DFT results

Compound  System  Theory  Remark  Result
Ar + Ge system (two neutral atoms in free space)  lowest electronic state found, classical scattering by the repulsive part of the potential, by centre-of-mass energy  scalar-relativistic CCSD(T)  not checked against measurements  momentum-transfer cross section (at 100 eV) 3.75 Å²; momentum-transfer cross section (at 300 eV) 2.13 Å²; momentum-transfer cross section (at 1000 eV) 1.06 Å²
Al + V system (two neutral atoms in free space)  lowest electronic state found, classical scattering by the repulsive part of the potential, by centre-of-mass energy  scalar-relativistic PBE0  not checked against measurements  momentum-transfer cross section (at 100 eV) 3.09 Å²; momentum-transfer cross section (at 300 eV) 1.74 Å²; momentum-transfer cross section (at 1000 eV) 0.772 Å²; momentum-transfer cross section (at 3000 eV) 0.347 Å²
an isolated pair of neutral Be and Cl atoms  lowest electronic state found, classical scattering by the repulsive part of the potential, by centre-of-mass energy  scalar-relativistic PBE0  not checked against measurements  momentum-transfer cross section (at 100 eV) 1.81 Å²; momentum-transfer cross section (at 300 eV) 0.838 Å²; momentum-transfer cross section (at 1000 eV) 0.326 Å²; momentum-transfer cross section (at 3000 eV) 0.111 Å²
H + Nb system (two neutral atoms in free space)  lowest electronic state found, classical scattering by the repulsive part of the potential, by centre-of-mass energy  scalar-relativistic MP2  not checked against measurements  momentum-transfer cross section (at 100 eV) 1.10 Å²; momentum-transfer cross section (at 300 eV) 0.507 Å²; momentum-transfer cross section (at 1000 eV) 0.168 Å²; momentum-transfer cross section (at 3000 eV) 0.0531 Å²
C + Na system (two neutral atoms in free space)  lowest electronic state found, classical scattering by the repulsive part of the potential, by centre-of-mass energy  scalar-relativistic r2SCAN  not checked against measurements  momentum-transfer cross section (at 100 eV) 1.52 Å²; momentum-transfer cross section (at 300 eV) 0.773 Å²; momentum-transfer cross section (at 1000 eV) 0.314 Å²; momentum-transfer cross section (at 3000 eV) 0.106 Å²
B + Ta system (two neutral atoms in free space)  lowest electronic state found, classical scattering by the repulsive part of the potential, by centre-of-mass energy  scalar-relativistic ωB97M-V  not checked against measurements  momentum-transfer cross section (at 100 eV) 2.49 Å²; momentum-transfer cross section (at 300 eV) 1.46 Å²; momentum-transfer cross section (at 1000 eV) 0.704 Å²; momentum-transfer cross section (at 3000 eV) 0.321 Å²
Ne + Pb system (two neutral atoms in free space)  lowest electronic state found, classical scattering by the repulsive part of the potential, by centre-of-mass energy  scalar-relativistic MP2  not checked against measurements  momentum-transfer cross section (at 100 eV) 3.79 Å²; momentum-transfer cross section (at 300 eV) 2.29 Å²; momentum-transfer cross section (at 1000 eV) 1.16 Å²; momentum-transfer cross section (at 3000 eV) 0.573 Å²
Ne + Al system (two neutral atoms in free space)  lowest electronic state found, classical scattering by the repulsive part of the potential, by centre-of-mass energy  scalar-relativistic CCSD(T)  not checked against measurements  momentum-transfer cross section (at 100 eV) 2.22 Å²; momentum-transfer cross section (at 300 eV) 1.23 Å²; momentum-transfer cross section (at 1000 eV) 0.492 Å²; momentum-transfer cross section (at 3000 eV) 0.196 Å²
Cr + Ge system (two neutral atoms in free space)  lowest electronic state found, classical scattering by the repulsive part of the potential, by centre-of-mass energy  scalar-relativistic Hartree-Fock  not checked against measurements  momentum-transfer cross section (at 100 eV) 3.78 Å²; momentum-transfer cross section (at 300 eV) 2.28 Å²; momentum-transfer cross section (at 1000 eV) 1.14 Å²; momentum-transfer cross section (at 3000 eV) 0.581 Å²
an isolated pair of neutral Ar and Nb atoms  lowest electronic state found, classical scattering by the repulsive part of the potential, by centre-of-mass energy  scalar-relativistic Hartree-Fock  not checked against measurements  momentum-transfer cross section (at 100 eV) 4.30 Å²; momentum-transfer cross section (at 300 eV) 2.52 Å²; momentum-transfer cross section (at 1000 eV) 1.25 Å²; momentum-transfer cross section (at 3000 eV) 0.599 Å²
an isolated pair of neutral Ni and Se atoms  lowest electronic state found, classical scattering by the repulsive part of the potential, by centre-of-mass energy  scalar-relativistic Hartree-Fock  not checked against measurements  momentum-transfer cross section (at 100 eV) 3.66 Å²; momentum-transfer cross section (at 300 eV) 2.32 Å²; momentum-transfer cross section (at 1000 eV) 1.27 Å²; momentum-transfer cross section (at 3000 eV) 0.646 Å²
an isolated pair of neutral Li and Ag atoms  lowest electronic state found, classical scattering by the repulsive part of the potential, by centre-of-mass energy  scalar-relativistic CCSD(T)  not checked against measurements  momentum-transfer cross section (at 100 eV) 2.02 Å²; momentum-transfer cross section (at 300 eV) 1.05 Å²; momentum-transfer cross section (at 1000 eV) 0.455 Å²; momentum-transfer cross section (at 3000 eV) 0.182 Å²
Cu + Ru system (two neutral atoms in free space)  lowest electronic state found, classical scattering by the repulsive part of the potential, by centre-of-mass energy  scalar-relativistic LDA  not checked against measurements  momentum-transfer cross section (at 100 eV) 3.86 Å²; momentum-transfer cross section (at 300 eV) 2.47 Å²; momentum-transfer cross section (at 1000 eV) 1.39 Å²; momentum-transfer cross section (at 3000 eV) 0.763 Å²
Se + Ag system (two neutral atoms in free space)  lowest electronic state found, classical scattering by the repulsive part of the potential, by centre-of-mass energy  scalar-relativistic r2SCAN  not checked against measurements  momentum-transfer cross section (at 100 eV) 4.50 Å²; momentum-transfer cross section (at 300 eV) 2.94 Å²; momentum-transfer cross section (at 1000 eV) 1.64 Å²; momentum-transfer cross section (at 3000 eV) 0.857 Å²
an isolated pair of neutral H and Ga atoms  lowest electronic state found, classical scattering by the repulsive part of the potential, by centre-of-mass energy  scalar-relativistic MP2  not checked against measurements  momentum-transfer cross section (at 100 eV) 0.807 Å²; momentum-transfer cross section (at 300 eV) 0.359 Å²; momentum-transfer cross section (at 1000 eV) 0.130 Å²; momentum-transfer cross section (at 3000 eV) 0.0403 Å²
Fe + Mo system (two neutral atoms in free space)  lowest electronic state found, classical scattering by the repulsive part of the potential, by centre-of-mass energy  scalar-relativistic CCSD(T)  not checked against measurements; less sure, as one determinant describes the pair poorly  momentum-transfer cross section (at 100 eV) 3.54 Å²; momentum-transfer cross section (at 300 eV) 2.32 Å²; momentum-transfer cross section (at 1000 eV) 1.35 Å²; momentum-transfer cross section (at 3000 eV) 0.716 Å²
Cr + Rb system (two neutral atoms in free space)  lowest electronic state found, classical scattering by the repulsive part of the potential, by centre-of-mass energy  scalar-relativistic CCSD(T)  not checked against measurements; less sure, as one determinant describes the pair poorly  momentum-transfer cross section (at 100 eV) 4.05 Å²; momentum-transfer cross section (at 300 eV) 2.46 Å²; momentum-transfer cross section (at 1000 eV) 1.30 Å²; momentum-transfer cross section (at 3000 eV) 0.639 Å²
F + Mo system (two neutral atoms in free space)  lowest electronic state found, classical scattering by the repulsive part of the potential, by centre-of-mass energy  scalar-relativistic ωB97M-V  not checked against measurements  momentum-transfer cross section (at 100 eV) 2.67 Å²; momentum-transfer cross section (at 300 eV) 1.64 Å²; momentum-transfer cross section (at 1000 eV) 0.851 Å²; momentum-transfer cross section (at 3000 eV) 0.389 Å²
Rb + Tl system (two neutral atoms in free space)  lowest electronic state found, classical scattering by the repulsive part of the potential, by centre-of-mass energy  scalar-relativistic MP2  not checked against measurements  momentum-transfer cross section (at 100 eV) 5.58 Å²; momentum-transfer cross section (at 300 eV) 3.51 Å²; momentum-transfer cross section (at 1000 eV) 2.00 Å²; momentum-transfer cross section (at 3000 eV) 1.09 Å²
Si + Pd system (two neutral atoms in free space)  lowest electronic state found, classical scattering by the repulsive part of the potential, by centre-of-mass energy  scalar-relativistic LDA  not checked against measurements  momentum-transfer cross section (at 100 eV) 3.56 Å²; momentum-transfer cross section (at 300 eV) 2.25 Å²; momentum-transfer cross section (at 1000 eV) 1.14 Å²; momentum-transfer cross section (at 3000 eV) 0.551 Å²
an isolated pair of neutral Si and Sn atoms  lowest electronic state found, classical scattering by the repulsive part of the potential, by centre-of-mass energy  scalar-relativistic ωB97M-V  not checked against measurements; the basis may hold a barely bound electron too tightly  momentum-transfer cross section (at 3000 eV) 0.584 Å²
pair of neutral Sr atoms in vacuum  lowest electronic state found, classical scattering by the repulsive part of the potential, by centre-of-mass energy  scalar-relativistic ωB97M-V  not checked against measurements  momentum-transfer cross section (at 100 eV) 5.33 Å²; momentum-transfer cross section (at 300 eV) 3.15 Å²; momentum-transfer cross section (at 1000 eV) 1.60 Å²; momentum-transfer cross section (at 3000 eV) 0.832 Å²
an isolated pair of neutral Mo and Te atoms  lowest electronic state found, classical scattering by the repulsive part of the potential, by centre-of-mass energy  scalar-relativistic PBE0  not checked against measurements  momentum-transfer cross section (at 100 eV) 5.56 Å²; momentum-transfer cross section (at 300 eV) 3.49 Å²; momentum-transfer cross section (at 1000 eV) 1.91 Å²; momentum-transfer cross section (at 3000 eV) 1.04 Å²
Li + S system (two neutral atoms in free space)  lowest electronic state found, classical scattering by the repulsive part of the potential, by centre-of-mass energy  scalar-relativistic MP2  not checked against measurements; less sure, as one determinant describes the pair poorly  momentum-transfer cross section (at 1000 eV) 0.248 Å²; momentum-transfer cross section (at 3000 eV) 0.0761 Å²